Calculated properties

Rb2NaRhI4Br2 (C2/m)
functional: DFT (r2SCAN)
remark: without LO-TO splitting
highest-frequency Γ mode without LO–TO splitting: 234 1/cm

D022 NbAl3 (I4/mmm), -2.4% biaxial strain in the (110) plane
functional: DFT (LDA)
remark: without LO-TO splitting
highest-frequency Γ mode without LO–TO splitting: 409 1/cm